compound, space group, method, remark, result
Sn2KS4, "Cm, #8", PET-MAD-S 1.6 (machine-learned potential), -, maximum zone-centre vibrational frequency of the computational cell 383.1 cm-1
CdCuCsSeS, "C2/m, #12", PET-OMAD-S (machine-learned potential), -, maximum zone-centre vibrational frequency of the computational cell 388.5 cm-1
ZnCdS2, "P3m1, #156", PBEsol, -, maximum zone-centre vibrational frequency of the computational cell 325.2 cm-1
U2Cs2O6BrCl, "Pm, #6", r2SCAN, -, maximum zone-centre vibrational frequency of the computational cell 840.5 cm-1; ΔE_mix vs. P21/m CsUO3Cl and P21/m CsUO3Br 0.918 meV/atom
Zn3Mg3SeO5, "R32, #155", MACE-MPA-0+D3(BJ) (machine-learned potential), -, maximum zone-centre vibrational frequency of the computational cell 543.0 cm-1
In2TeS, Ima2, PBEsol, -, maximum zone-centre vibrational frequency of the computational cell 297.2 cm-1
Sr2Pd2Au2As2BiSb, "Imma, #74", SevenNet-0 (machine-learned potential), -, maximum zone-centre vibrational frequency of the computational cell 170.7 cm-1; ΔE_mix vs. P4/nmm SrPdAuAsSb and P4/nmm SrPdAuAsBi -6.416 meV/atom
Co6HfTi2Si6, Fmmm, SevenNet-0 (machine-learned potential), -, maximum zone-centre vibrational frequency of the computational cell 523.7 cm-1
YLaPo2, "P4/mmm, #123", PET-MAD-S 1.6 (machine-learned potential), -, maximum zone-centre vibrational frequency of the computational cell 134.8 cm-1
Rh6TiHf3Y2, "I4mm, #107", SevenNet-0 (machine-learned potential), -, maximum zone-centre vibrational frequency of the computational cell 178.1 cm-1; ΔE_mix vs. P4/mmm YHf2Rh3 and P4/mmm YTi2Rh3 7.015 meV/atom
BiAlPbBaO6, "F-43m, #216", SG4, -, maximum zone-centre vibrational frequency of the computational cell 695.8 cm-1
Pt2Pd2SiGe, "Imma, #74", MACE-MPA-0 (machine-learned potential), -, maximum zone-centre vibrational frequency of the computational cell 411.0 cm-1; ΔE_mix vs. P4/nmm PdPtGe and P4/nmm PdPtSi 1.743 meV/atom
Pt3Te2Se, "R32, #155", PET-MAD-S 1.6 (machine-learned potential), -, maximum zone-centre vibrational frequency of the computational cell 167.4 cm-1
Ti2GeO6, "C222, #21", PBEsol, -, maximum zone-centre vibrational frequency of the computational cell 994.5 cm-1
Ni3Co3Cr2, "Fmmm, #69", r2SCAN, doubtful, maximum zone-centre vibrational frequency of the computational cell 317.8 cm-1; Poisson's ratio νH in the Hill approximation 0.254; polycrystalline longitudinal sound velocity 5.766 km s⁻¹; S-wave velocity of the polycrystalline material 3.313 km s⁻¹; Debye characteristic temperature from elastic data 494.8 K
Sr2ZrTiO6, Fm-3m, PBEsol, -, maximum zone-centre vibrational frequency of the computational cell 843.8 cm-1